Formula, Case, Functional, Remark, Ground-state IAO charge of In [e]
amorphous SiO2/amorphous InGaZnO4 heterostructure, In atom (bonded to 4 O at 1.95 to 2.19 Å; 3.0 Å from the defect's centre; 0.4 Å into the amorphous SiO2 from the interface) at an O vacancy with added F (charge +1; 1.3 Å into the amorphous InGaZnO4 from the interface) in a stack, HSE, one small model of the interface; includes a wider rearrangement of the stack, 1.35
amorphous Al2O3/amorphous In3GaZn2O8 heterostructure, In atom (bonded to 5 O at 2.05 to 2.17 Å; 2.2 Å from the defect's centre; 1.1 Å into the amorphous In3GaZn2O8 from the interface) at an O vacancy (charge +2; 0.1 Å into the amorphous In3GaZn2O8 from the interface) in a stack, HSE, one small model of the interface; includes a wider rearrangement of the stack; atoms move off their sites, 1.25